DFT results

Within r²SCAN, Ga1 Ni6 Sc2 in C2/m is found to have a L* (CIELAB colour) of 81, a CIE a* of 1, a CIELAB b* of 2 and a C*ab of 2. Within r²SCAN, Au1 Sc4 Zn3 in P4/mmm is found to have a L* (CIELAB colour) of 73, a CIE a* of 2, a CIELAB b* of 4 and a C*ab of 4. N1 O1 Sn2 Sr6 in Fm-3m was studied in r2SCAN+rVV10, where its L* (CIELAB colour) equals 60, its CIE a* equals -2, its CIELAB b* equals -4 and its C*ab equals 4. ordered PtCd0.5Zn0.5 in P4/mmm was studied in r²SCAN, where its L* (CIELAB colour) equals 81, its CIE a* equals 0.00, its CIELAB b* equals 7 and its C*ab equals 7.